First-principles data

Formula; Symmetry; Case; Method; Result
orthorhombic Ca4AuSnN2; Amm2; (110) surface plane, 7.1 Å thin film; MACE-MPA-0 (machine-learned potential); surface energy 0.9 J/m²
tetragonal ordered Ga0.75Al0.25Sb; P-4m2; In-on-Ga substitution (site 1 of 2), 1 out of 12; HSE06; substitution energy 0.2 eV